DFT results

substitutional Sn on the Ru site at the Σ3 (111)[11̄0] symmetric tilt grain boundary of CsCl-type RuAl, Γ = 1/0.62 atoms/nm² | PBEsol (remark: not checked against measurements; a lower, rearranged form isn't counted; may depend strongly on the coverage; the fracture surfaces are metastable) | Rice-Wang change in work of separation per solute atom, solute at its most stable site on either fracture surface (negative if embrittling) -3.66 eV
Hf at the (11-22)[1-100] symmetric tilt grain boundary in hcp Ru, one solute atom per 0.95 nm² | PBEsol (remark: only its sign in r2SCAN was checked against measurements) | Rice-Wang change in work of separation per solute atom, solute at its most stable site on either fracture surface (negative if embrittling) -0.74 eV
Mo at the Ir(111)/TiN(111) coincidence interface with Ti-terminated TiN, area per solute 1.02 nm², supercell with 16:13 surface cells, rotation angle 13.9°, in-plane strains in TiN of 0.8% and 0.8% | PBEsol (remark: the same calculation in r2SCAN missed its lab check; an idealized interface, with no sites tried inside the TiN; the conductor would break within itself first) | Rice-Wang change in work of separation per solute atom, solute on the TiN fracture surface (negative if embrittling) 3.29 eV
Ni segregated at the Σ3 (112)[11̄0] symmetric tilt grain boundary in fcc Al, Γ = 1/0.78 atoms/nm² | RPBE (remark: only its sign in r2SCAN was checked against measurements; may depend on the cell's size) | Rice-Wang change in work of separation per solute atom, solute at its most stable site on either fracture surface (negative if embrittling) 0.50 eV
Cu on the Ir site at the metastable IrAl(110)‖O-terminated α-quartz SiO₂(0001) coincidence interface, area per solute 1.27 nm², supercell with 10:6 surface cells, rotation angle 0°, in-plane strains in SiO₂ of 1.4% and -0.6% | PBEsol (remark: the same calculation in r2SCAN missed its lab check; an idealized interface, with no sites tried inside the SiO2; the partner has distorted; the clean interface may be only metastable; the conductor would break within itself first; the fracture surfaces are metastable; the bare oxygen-rich face may have a lower form) | Rice-Wang change in work of separation per solute atom, solute on the IrAl fracture surface (negative if embrittling) 0.21 eV
grain-boundary F in fcc Cu, S11 (332)[11̄0] symmetric tilt boundary, Γ = 1/1.20 atoms/nm² | RPBE (remark: only its sign in r2SCAN was checked against measurements) | change in ideal work of separation per segregant atom, Rice-Wang thermodynamic model, segregant remaining at its as-fractured site (negative if embrittling) -1.02 eV
Mn_Si substitutional defect at the (103) symmetric [010]-tilt grain boundary in C11b MoSi₂, Γ = 1/0.99 atoms/nm² | RPBE (remark: not checked against measurements) | Rice-Wang change in work of separation per solute atom, solute at its most stable site on either fracture surface (negative if embrittling) 0.58 eV
Co at the Σ7 (321)[-111] symmetric tilt grain boundary in fcc Ir, one solute atom per 0.83 nm² | RPBE (remark: only its sign in r2SCAN was checked against measurements) | Rice-Wang change in work of separation per solute atom, solute at its most stable site on either fracture surface (negative if embrittling) -0.46 eV
Ta segregated to the coincidence interface between Ru(0001) and N-terminated wurtzite AlN(0001̄), area per solute 0.76 nm², supercell with 4:3 surface cells, rotation angle 30°, in-plane strains in AlN of 0.5% and 0.5% | r2SCAN (remark: this method missed its lab check; an idealized interface, with no sites tried inside the AlN; includes a transfer of charge that parted faces wouldn't have) | Rice-Wang change in work of separation per solute atom, solute on the AlN fracture surface (negative if embrittling) -1.31 eV | solute-induced change in the work of separation per unit area, with the solute left on the AlN fracture surface -0.28 J m⁻²
Mo at the coincidence interface of Cu(111) with Ru(0001), one solute atom per 0.72 nm², matched at 13:12 surface cells, rotated by 16.1°, Ru strained by -2.7% and -2.7% | RPBE (remark: the same calculation in r2SCAN missed its lab check; an idealized interface, with no sites tried inside the Ru; the conductor would break within itself first) | change in ideal work of separation per segregant atom, Rice-Wang thermodynamic model, segregant on the Cu fracture surface (negative if embrittling) 1.10 eV
tin at the coherent interface between Ir(111) and Ru(0001), areal solute density 1/0.77 nm⁻², commensurate 1:1 surface cells, θ = 0°, ε(Ru) = 0.5%, 0.5% | PBEsol (remark: the same calculation in r2SCAN missed its lab check; an idealized interface, with no sites tried inside the Ru; the conductor would break within itself first) | change in ideal work of separation per segregant atom, Rice-Wang thermodynamic model, segregant on the Ru fracture surface (negative if embrittling) -1.83 eV
interstitial H at the Si-terminated NiSi₂(111)/N-terminated TiN(111) coincidence interface, area per solute 0.88 nm², supercell with 7:12 surface cells, rotation angle 10.9°, in-plane strains in TiN of -2.8% and -2.8% | PBEsol (remark: the same calculation in r2SCAN missed its lab check; an idealized interface, with no sites tried inside the TiN; the conductor would break within itself first; the fracture surfaces are metastable) | Rice-Wang change in work of separation per solute atom, solute on the TiN fracture surface (negative if embrittling) -1.37 eV
Al at the coincidence-site interface formed by joining Cu(111) to W(110), areal solute density 1/1.11 nm⁻², commensurate 10:8 surface cells, θ = 5.3°, ε(W) = -0.3%, -2.3% | r2SCAN (remark: this method missed its lab check; an idealized interface, with no sites tried inside the W; the conductor would break within itself first) | change in ideal work of separation per segregant atom, Rice-Wang thermodynamic model, segregant on the Cu fracture surface (negative if embrittling) 0.03 eV | change in work of separation per unit area (solute on the Cu fracture surface) 0.00 J m⁻²
substitutional Cu on the Si sublattice at the B20 CoSi(001)/Ta-terminated WC-type TaN(0001) coincidence interface, area per solute 1.54 nm², supercell with 8:21 surface cells, rotation angle 0°, in-plane strains in TaN of -0.5% and -1.5% | r2SCAN (remark: this method missed its lab check; an idealized interface, with no sites tried inside the TaN; r2SCAN probably overstates its magnetism; the host has moments that may be an artifact; the interface was relaxed in a higher electronic state; the conductor would break within itself first) | Rice-Wang change in work of separation per solute atom, solute on the TaN fracture surface (negative if embrittling) 1.30 eV | solute-induced change in the work of separation per unit area, with the solute left on the TaN fracture surface 0.14 J m⁻²
Ti substituting for Si at the coincidence interface of tetragonal MoSi2(110) with Ti-terminated TiN(111), area per solute 0.71 nm², supercell with 4:9 surface cells, rotation angle 0.1°, in-plane strains in TiN of 0.9% and 0.6% | r2SCAN (remark: this method missed its lab check; an idealized interface, with no sites tried inside the TiN; the conductor would break within itself first) | Rice-Wang change in work of separation per solute atom, solute on the MoSi₂ fracture surface (negative if embrittling) -0.86 eV | solute-induced change in the work of separation per unit area, with the solute left on the MoSi₂ fracture surface -0.19 J m⁻²
grain-boundary Ir in bcc Mo, S3 (111)[11̄0] symmetric tilt boundary, Γ = 1/0.69 atoms/nm² | RPBE (remark: only its sign in r2SCAN was checked against measurements) | Rice-Wang change in work of separation per solute atom, solute at its most stable site on either fracture surface (negative if embrittling) 0.42 eV